Relaxed structures from a DFT study of C on N's site at the threading edge (a-type) dislocation in AlN (P63mc)

They can include metastable forms and reference structures, such as a clean host or a free molecule. Learned potentials proposed many of the starting structures, and made any amorphous part.

The defect in the dipole's cell (Al340CN339, charge +1, net moment 2 μB), relaxed in r2SCAN:
680
Lattice="26.4386 0 -0.0002 1.6211 26.9622 -0.0001 0 0 9.9566" pbc="T T T"
Al 20.707 13.588 -0.001
Al 23.671 13.583 -0.001
Al 22.188 16.205 0.007
Al 19.322 16.443 0
Al 25.056 16.425 0
Al 20.28 21.889 0.01
Al 24.052 21.864 0.002
Al 23.462 19.038 0.071
Al 20.917 19.056 0.075
N 8.98 9.063 1.824
N 18.919 0.203 1.892
N 22.188 0.176 1.891
N 15.621 0.345 1.894
N 25.483 0.265 1.892
N 2.37 0.425 1.893
N 12.297 0.541 1.896
N 5.697 0.59 1.895
N 8.996 0.651 1.897
N 20.568 2.831 1.89
N 23.808 2.844 1.891
N 0.642 2.942 1.893
N 17.324 2.903 1.893
N 3.959 3.106 1.895
N 14.033 3.061 1.896
N 7.324 3.303 1.899
N 10.679 3.28 1.899
N 19.006 5.521 1.89
N 22.188 5.487 1.889
N 25.38 5.533 1.891
N 15.801 5.635 1.896
N 2.169 5.657 1.896
N 12.525 5.842 1.905
N 5.466 5.872 1.905
N 8.98 6.253 1.93
N 20.657 8.19 1.883
N 23.725 8.191 1.883
N 17.61 8.284 1.883
N 26.78 8.289 1.883
N 3.339 8.478 1.879
N 14.619 8.463 1.88
N 11.745 8.736 1.857
N 6.209 8.764 1.855
N 22.19 10.884 1.879
N 19.207 10.953 1.879
N 25.176 10.951 1.878
N 1.681 11.142 1.879
N 16.267 11.14 1.88
N 4.585 11.388 1.871
N 13.365 11.375 1.873
N 7.483 11.629 1.858
N 10.476 11.622 1.859
N 20.715 13.606 1.876
N 23.664 13.601 1.875
N 17.805 13.815 1.881
N 26.577 13.806 1.879
N 3.049 14.044 1.877
N 14.897 14.043 1.878
N 5.98 14.249 1.87
N 11.972 14.246 1.871
N 8.978 14.318 1.868
N 22.189 16.224 1.86
N 25.049 16.449 1.879
N 19.33 16.468 1.881
N 1.507 16.705 1.88
N 16.433 16.717 1.882
N 4.456 16.893 1.876
N 13.488 16.898 1.877
N 7.462 16.991 1.874
N 10.488 16.992 1.874
N 20.905 19.113 1.923
N 23.48 19.095 1.918
N 26.297 19.347 1.875
N 18.074 19.369 1.877
N 2.835 19.523 1.878
N 15.1 19.541 1.879
N 5.889 19.635 1.879
N 12.056 19.646 1.88
N 8.974 19.679 1.879
N 23.966 21.829 1.9
N 20.362 21.854 1.899
N 27.333 22.049 1.894
N 17.018 22.089 1.895
N 4.159 22.212 1.888
N 13.775 22.248 1.889
N 7.376 22.307 1.887
N 10.573 22.32 1.887
N 22.169 24.461 1.891
N 25.502 24.542 1.893
N 18.837 24.589 1.893
N 2.403 24.72 1.891
N 15.51 24.792 1.893
N 5.708 24.877 1.891
N 12.231 24.93 1.892
N 8.976 24.959 1.891
Al 22.209 20.636 2.362
Al 20.479 23.659 2.449
Al 18.934 2.012 2.469
Al 22.189 1.984 2.469
Al 15.652 2.15 2.471
Al 25.46 2.065 2.471
Al 2.329 2.218 2.472
Al 12.327 2.348 2.473
Al 5.667 2.393 2.473
Al 8.997 2.466 2.473
Al 20.589 4.629 2.474
Al 23.792 4.642 2.474
Al 0.579 4.735 2.476
Al 17.381 4.702 2.475
Al 3.852 4.893 2.479
Al 14.131 4.855 2.478
Al 7.218 5.095 2.496
Al 10.793 5.067 2.502
Al 19.103 7.317 2.479
Al 22.191 7.282 2.479
Al 25.283 7.327 2.479
Al 1.911 7.447 2.481
Al 16.048 7.429 2.481
Al 4.904 7.635 2.481
Al 13.058 7.612 2.482
Al 7.72 7.931 2.486
Al 10.225 7.91 2.484
Al 20.68 9.978 2.481
Al 23.702 9.979 2.481
Al 17.682 10.078 2.481
Al 26.704 10.082 2.481
Al 3.216 10.277 2.478
Al 14.736 10.265 2.478
Al 6.114 10.54 2.474
Al 11.837 10.52 2.474
Al 8.977 10.765 2.474
Al 19.206 12.733 2.483
Al 22.189 12.658 2.484
Al 25.174 12.73 2.483
Al 1.665 12.938 2.478
Al 16.282 12.938 2.478
Al 4.576 13.177 2.475
Al 13.372 13.167 2.475
Al 7.494 13.383 2.476
Al 10.458 13.377 2.476
Al 20.699 15.363 2.489
Al 23.675 15.356 2.489
Al 17.807 15.605 2.482
Al 26.574 15.593 2.482
Al 3.04 15.837 2.477
Al 14.904 15.839 2.477
Al 5.985 16.024 2.476
Al 11.963 16.023 2.476
Al 8.975 16.089 2.475
Al 22.187 17.936 2.496
Al 19.405 18.247 2.49
Al 24.972 18.222 2.489
Al 1.407 18.498 2.476
Al 16.528 18.513 2.477
Al 4.395 18.678 2.474
Al 13.546 18.685 2.474
Al 7.443 18.773 2.473
Al 10.506 18.775 2.473
Al 18.602 21.112 2.451
Al 25.747 21.082 2.453
Al 2.584 21.297 2.465
Al 15.341 21.319 2.465
Al 5.795 21.419 2.468
Al 12.15 21.431 2.469
Al 8.976 21.464 2.469
Al 23.851 23.638 2.45
Al 27.219 23.837 2.464
Al 17.124 23.882 2.464
Al 4.092 23.999 2.468
Al 13.837 24.04 2.468
Al 7.358 24.097 2.469
Al 10.595 24.112 2.469
Al 22.17 26.287 2.461
Al 18.867 26.402 2.465
Al 25.472 26.352 2.465
Al 2.361 26.514 2.469
Al 15.544 26.595 2.468
Al 5.684 26.672 2.469
Al 12.247 26.733 2.47
Al 8.977 26.759 2.47
N 7.694 7.845 4.341
N 10.253 7.829 4.342
N 8.977 10.733 4.332
N 22.186 17.889 4.345
N 18.932 2.033 4.381
N 22.19 2.004 4.38
N 25.463 2.09 4.38
N 2.332 2.249 4.383
N 15.648 2.175 4.383
N 5.673 2.424 4.388
N 12.319 2.378 4.388
N 8.997 2.492 4.389
N 20.59 4.642 4.378
N 17.383 4.716 4.38
N 23.792 4.657 4.377
N 0.577 4.754 4.38
N 3.851 4.917 4.385
N 14.131 4.876 4.386
N 7.237 5.131 4.394
N 10.763 5.11 4.394
N 19.107 7.315 4.372
N 22.191 7.284 4.372
N 25.28 7.328 4.371
N 1.9 7.441 4.369
N 16.058 7.42 4.37
N 4.88 7.611 4.362
N 13.081 7.587 4.363
N 20.677 9.97 4.369
N 23.704 9.972 4.369
N 17.676 10.063 4.369
N 26.71 10.069 4.368
N 14.73 10.243 4.367
N 3.223 10.256 4.366
N 6.119 10.511 4.355
N 11.832 10.49 4.356
N 22.188 12.645 4.368
N 19.194 12.716 4.368
N 25.185 12.714 4.367
N 1.679 12.917 4.368
N 16.268 12.916 4.369
N 13.359 13.145 4.364
N 4.589 13.155 4.363
N 7.502 13.362 4.352
N 10.45 13.356 4.353
N 20.691 15.34 4.366
N 23.682 15.334 4.365
N 17.8 15.586 4.37
N 26.58 15.574 4.369
N 3.046 15.819 4.367
N 14.897 15.82 4.368
N 5.99 16.011 4.362
N 11.957 16.008 4.363
N 8.975 16.078 4.361
N 19.411 18.222 4.366
N 24.965 18.196 4.363
N 1.393 18.485 4.371
N 16.541 18.498 4.373
N 4.389 18.672 4.37
N 13.552 18.677 4.371
N 7.441 18.771 4.369
N 10.507 18.772 4.369
N 22.209 20.704 4.414
N 18.622 21.119 4.39
N 25.719 21.09 4.39
N 2.569 21.307 4.383
N 15.355 21.326 4.383
N 5.789 21.43 4.378
N 12.156 21.439 4.378
N 8.977 21.474 4.376
N 20.479 23.69 4.375
N 23.848 23.666 4.375
N 17.126 23.904 4.382
N 27.215 23.862 4.38
N 4.091 24.023 4.38
N 7.359 24.118 4.379
N 10.596 24.13 4.379
N 13.838 24.059 4.381
N 22.169 26.309 4.381
N 18.863 26.426 4.382
N 25.473 26.377 4.381
N 2.363 26.544 4.381
N 15.539 26.622 4.384
N 5.688 26.702 4.383
N 8.978 26.784 4.383
N 12.245 26.757 4.384
Al 12.539 5.845 4.941
Al 5.448 5.876 4.939
Al 8.978 6.291 4.863
Al 8.979 9.011 4.949
Al 18.917 0.23 4.956
Al 22.19 0.204 4.956
Al 25.487 0.296 4.957
Al 15.615 0.373 4.957
Al 2.373 0.456 4.958
Al 5.699 0.615 4.958
Al 12.293 0.565 4.957
Al 8.995 0.67 4.957
Al 17.323 2.924 4.958
Al 20.569 2.851 4.958
Al 23.809 2.867 4.958
Al 0.642 2.968 4.958
Al 3.958 3.131 4.957
Al 14.032 3.084 4.957
Al 7.323 3.326 4.952
Al 10.677 3.305 4.951
Al 19.011 5.53 4.959
Al 22.189 5.498 4.96
Al 25.376 5.544 4.959
Al 15.813 5.642 4.956
Al 2.156 5.667 4.955
Al 20.658 8.186 4.966
Al 23.724 8.188 4.965
Al 17.613 8.275 4.965
Al 26.777 8.283 4.965
Al 14.627 8.448 4.965
Al 3.331 8.464 4.964
Al 6.211 8.735 4.957
Al 11.744 8.709 4.957
Al 19.2 10.937 4.971
Al 22.19 10.871 4.972
Al 25.183 10.936 4.97
Al 1.69 11.123 4.966
Al 16.258 11.12 4.967
Al 4.596 11.367 4.963
Al 13.354 11.353 4.964
Al 7.493 11.604 4.962
Al 10.464 11.597 4.962
Al 20.706 13.583 4.977
Al 23.672 13.578 4.977
Al 17.791 13.791 4.97
Al 26.591 13.784 4.97
Al 3.064 14.023 4.966
Al 14.881 14.021 4.966
Al 5.993 14.231 4.964
Al 11.958 14.226 4.965
Al 8.977 14.304 4.963
Al 22.188 16.193 4.991
Al 19.326 16.44 4.978
Al 25.053 16.421 4.978
Al 1.513 16.684 4.969
Al 16.426 16.694 4.969
Al 4.463 16.879 4.967
Al 13.481 16.882 4.967
Al 7.464 16.982 4.965
Al 10.485 16.983 4.965
Al 23.447 19.042 4.955
Al 20.939 19.059 4.953
Al 18.1 19.349 4.975
Al 26.269 19.328 4.973
Al 2.822 19.516 4.969
Al 15.112 19.532 4.969
Al 5.885 19.636 4.966
Al 12.059 19.644 4.966
Al 8.975 19.68 4.965
Al 20.336 21.91 4.971
Al 23.97 21.875 4.962
Al 17.019 22.112 4.962
Al 27.328 22.075 4.962
Al 4.156 22.23 4.962
Al 7.375 22.321 4.962
Al 10.574 22.333 4.962
Al 13.777 22.261 4.962
Al 22.169 24.495 4.954
Al 18.829 24.622 4.957
Al 25.506 24.575 4.956
Al 2.406 24.751 4.959
Al 15.506 24.817 4.959
Al 5.71 24.902 4.96
Al 12.229 24.95 4.959
Al 8.977 24.978 4.96
N 11.745 8.736 6.835
N 6.209 8.764 6.833
N 8.98 9.063 6.803
N 4.585 11.389 6.85
N 7.483 11.63 6.836
N 10.476 11.623 6.837
N 5.979 14.249 6.848
N 11.972 14.246 6.849
N 8.977 14.318 6.846
N 23.459 19.135 6.821
N 20.924 19.152 6.819
N 18.92 0.203 6.871
N 22.187 0.176 6.87
N 15.621 0.344 6.872
N 25.483 0.265 6.87
N 2.37 0.425 6.871
N 12.297 0.541 6.874
N 5.697 0.59 6.873
N 8.996 0.651 6.875
N 20.568 2.831 6.869
N 23.808 2.845 6.869
N 0.642 2.942 6.871
N 17.324 2.903 6.871
N 3.959 3.106 6.873
N 14.033 3.061 6.874
N 7.324 3.303 6.878
N 10.679 3.28 6.878
N 19.006 5.522 6.869
N 22.188 5.488 6.867
N 25.38 5.533 6.869
N 15.801 5.635 6.874
N 2.169 5.657 6.874
N 12.525 5.842 6.883
N 5.466 5.872 6.883
N 8.98 6.253 6.908
N 20.657 8.19 6.862
N 23.725 8.192 6.862
N 17.61 8.284 6.862
N 26.78 8.29 6.861
N 3.338 8.479 6.857
N 14.62 8.463 6.859
N 22.19 10.886 6.857
N 19.208 10.955 6.858
N 25.175 10.953 6.857
N 1.681 11.143 6.857
N 16.268 11.141 6.858
N 13.365 11.375 6.851
N 20.717 13.611 6.854
N 23.662 13.605 6.854
N 17.807 13.818 6.859
N 26.575 13.809 6.858
N 3.047 14.045 6.855
N 14.898 14.044 6.856
N 22.189 16.245 6.851
N 19.336 16.475 6.861
N 25.043 16.456 6.859
N 1.502 16.707 6.858
N 16.437 16.718 6.859
N 4.454 16.894 6.854
N 13.491 16.898 6.855
N 7.461 16.991 6.852
N 10.488 16.992 6.853
N 18.096 19.375 6.858
N 26.273 19.353 6.856
N 2.824 19.523 6.857
N 15.11 19.541 6.858
N 5.885 19.635 6.858
N 12.059 19.646 6.858
N 8.974 19.679 6.858
N 23.955 21.842 6.852
N 20.377 21.862 6.852
N 17.021 22.09 6.868
N 27.33 22.051 6.867
N 4.157 22.212 6.866
N 13.776 22.247 6.867
N 7.375 22.306 6.865
N 10.573 22.32 6.865
N 22.169 24.463 6.873
N 25.501 24.543 6.872
N 18.838 24.588 6.873
N 2.403 24.72 6.869
N 15.511 24.792 6.871
N 5.708 24.877 6.869
N 12.231 24.93 6.87
N 8.976 24.958 6.87
Al 22.187 20.735 7.295
Al 18.934 2.013 7.448
Al 22.188 1.984 7.448
Al 15.652 2.15 7.449
Al 25.46 2.065 7.449
Al 18.606 21.127 7.425
Al 25.738 21.099 7.421
Al 2.582 21.298 7.442
Al 15.342 21.321 7.443
Al 5.794 21.419 7.446
Al 12.15 21.431 7.447
Al 8.976 21.464 7.448
Al 23.854 23.638 7.431
Al 20.479 23.66 7.432
Al 27.22 23.838 7.441
Al 17.123 23.883 7.442
Al 4.092 23.999 7.445
Al 13.837 24.039 7.446
Al 7.358 24.097 7.447
Al 10.595 24.112 7.448
Al 22.17 26.289 7.443
Al 18.867 26.402 7.443
Al 25.472 26.353 7.443
Al 2.361 26.514 7.446
Al 15.544 26.595 7.446
Al 5.684 26.672 7.447
Al 12.247 26.733 7.448
Al 8.977 26.759 7.448
Al 2.329 2.219 7.451
Al 12.327 2.348 7.451
Al 5.667 2.393 7.451
Al 8.997 2.466 7.452
Al 20.589 4.63 7.452
Al 23.792 4.642 7.452
Al 0.579 4.736 7.454
Al 17.381 4.702 7.453
Al 3.852 4.893 7.457
Al 14.131 4.855 7.456
Al 7.218 5.095 7.475
Al 10.793 5.067 7.481
Al 19.103 7.317 7.458
Al 22.191 7.282 7.457
Al 25.283 7.327 7.458
Al 1.911 7.448 7.46
Al 16.048 7.429 7.459
Al 4.904 7.635 7.459
Al 13.058 7.612 7.46
Al 7.72 7.931 7.464
Al 10.225 7.91 7.462
Al 20.68 9.978 7.46
Al 23.701 9.979 7.46
Al 17.683 10.079 7.459
Al 26.704 10.083 7.459
Al 3.216 10.278 7.456
Al 14.737 10.265 7.456
Al 6.114 10.541 7.452
Al 11.837 10.52 7.452
Al 8.977 10.765 7.452
Al 19.208 12.736 7.461
Al 22.189 12.659 7.463
Al 25.173 12.732 7.461
Al 1.663 12.939 7.456
Al 16.283 12.939 7.457
Al 4.575 13.178 7.453
Al 13.373 13.168 7.453
Al 7.494 13.383 7.455
Al 10.458 13.378 7.455
Al 20.702 15.367 7.469
Al 23.672 15.36 7.469
Al 17.81 15.608 7.46
Al 26.57 15.596 7.46
Al 3.037 15.838 7.455
Al 14.906 15.84 7.455
Al 5.983 16.025 7.454
Al 11.965 16.023 7.454
Al 8.975 16.09 7.454
Al 22.186 17.967 7.472
Al 24.946 18.227 7.464
Al 19.429 18.252 7.464
Al 1.396 18.496 7.455
Al 16.538 18.51 7.456
Al 4.39 18.678 7.452
Al 13.551 18.685 7.452
Al 7.441 18.773 7.451
Al 10.507 18.775 7.451
N 19.107 7.316 9.35
N 25.28 7.328 9.349
N 1.899 7.441 9.347
N 16.058 7.42 9.348
N 4.88 7.611 9.34
N 13.081 7.587 9.341
N 7.694 7.845 9.32
N 10.253 7.829 9.32
N 20.678 9.971 9.347
N 23.703 9.973 9.347
N 17.676 10.064 9.347
N 26.71 10.07 9.346
N 14.73 10.243 9.345
N 3.222 10.257 9.344
N 6.119 10.511 9.333
N 11.832 10.49 9.335
N 8.977 10.733 9.31
N 22.188 12.649 9.346
N 19.195 12.719 9.346
N 25.184 12.717 9.345
N 1.678 12.918 9.346
N 16.268 12.917 9.347
N 13.359 13.144 9.342
N 4.589 13.155 9.341
N 7.502 13.362 9.331
N 10.45 13.356 9.331
N 20.692 15.349 9.343
N 23.68 15.343 9.342
N 17.799 15.586 9.347
N 26.58 15.576 9.346
N 3.047 15.819 9.345
N 14.896 15.819 9.346
N 5.99 16.011 9.34
N 11.957 16.007 9.341
N 8.975 16.078 9.339
N 22.183 17.929 9.32
N 19.419 18.23 9.342
N 24.954 18.207 9.34
N 1.396 18.482 9.346
N 16.537 18.495 9.347
N 4.39 18.672 9.347
N 13.551 18.676 9.348
N 7.441 18.77 9.347
N 10.507 18.771 9.347
N 18.933 2.03 9.359
N 22.189 2.002 9.358
N 25.463 2.091 9.358
N 2.332 2.249 9.361
N 15.648 2.174 9.362
N 5.674 2.425 9.366
N 12.319 2.378 9.367
N 8.997 2.492 9.368
N 20.59 4.642 9.356
N 17.384 4.715 9.358
N 23.792 4.657 9.356
N 0.577 4.755 9.358
N 3.851 4.918 9.363
N 14.131 4.876 9.364
N 7.237 5.131 9.372
N 10.763 5.11 9.372
N 22.191 7.284 9.35
C 22.182 20.689 9.417
N 18.586 21.124 9.364
N 25.757 21.098 9.364
N 2.577 21.307 9.36
N 15.347 21.326 9.36
N 5.791 21.429 9.356
N 12.154 21.439 9.356
N 8.977 21.474 9.354
N 20.469 23.675 9.359
N 23.862 23.653 9.359
N 17.12 23.905 9.36
N 27.221 23.863 9.358
N 4.093 24.024 9.358
N 7.359 24.118 9.358
N 10.596 24.13 9.358
N 13.837 24.059 9.359
N 22.169 26.299 9.361
N 18.863 26.425 9.36
N 25.474 26.377 9.359
N 2.365 26.545 9.359
N 15.538 26.622 9.362
N 5.688 26.702 9.361
N 8.978 26.784 9.362
N 12.244 26.757 9.362
Al 8.978 6.291 9.841
Al 18.917 0.226 9.934
Al 22.189 0.2 9.934
Al 25.488 0.297 9.935
Al 15.615 0.373 9.935
Al 2.374 0.457 9.937
Al 5.699 0.615 9.936
Al 12.292 0.566 9.935
Al 8.995 0.671 9.935
Al 20.569 2.85 9.937
Al 17.324 2.923 9.936
Al 23.809 2.866 9.936
Al 0.642 2.968 9.936
Al 3.958 3.131 9.935
Al 14.032 3.084 9.935
Al 7.323 3.326 9.93
Al 10.677 3.305 9.93
Al 19.011 5.53 9.938
Al 22.189 5.498 9.938
Al 25.376 5.544 9.937
Al 15.813 5.642 9.934
Al 2.156 5.668 9.933
Al 12.539 5.845 9.919
Al 5.448 5.876 9.917
Al 20.658 8.187 9.944
Al 23.724 8.189 9.944
Al 17.614 8.276 9.944
Al 26.776 8.284 9.943
Al 14.627 8.447 9.943
Al 3.331 8.465 9.942
Al 6.211 8.735 9.935
Al 11.744 8.709 9.935
Al 8.979 9.011 9.927
Al 19.201 10.939 9.949
Al 22.19 10.873 9.95
Al 25.182 10.938 9.948
Al 1.69 11.124 9.945
Al 16.258 11.12 9.945
Al 4.596 11.367 9.942
Al 13.354 11.353 9.942
Al 7.493 11.604 9.94
Al 10.464 11.597 9.94
Al 17.79 13.792 9.949
Al 26.591 13.785 9.948
Al 3.064 14.022 9.944
Al 14.881 14.02 9.944
Al 5.993 14.23 9.943
Al 11.958 14.226 9.943
Al 8.977 14.304 9.941
Al 1.515 16.683 9.949
Al 16.424 16.693 9.949
Al 4.464 16.878 9.945
Al 13.48 16.882 9.946
Al 7.465 16.982 9.943
Al 10.485 16.983 9.943
Al 2.825 19.516 9.947
Al 15.109 19.532 9.947
Al 5.886 19.635 9.944
Al 12.058 19.644 9.944
Al 8.974 19.68 9.943
Al 17.005 22.112 9.944
Al 27.345 22.077 9.943
Al 4.16 22.231 9.941
Al 7.376 22.321 9.94
Al 10.573 22.333 9.94
Al 13.774 22.262 9.941
Al 22.168 24.478 9.932
Al 18.824 24.621 9.936
Al 25.515 24.577 9.935
Al 2.409 24.753 9.938
Al 15.503 24.819 9.937
Al 5.711 24.902 9.938
Al 8.977 24.978 9.938
Al 12.228 24.95 9.938
Al 18.09 19.35 9.952
Al 26.278 19.328 9.951
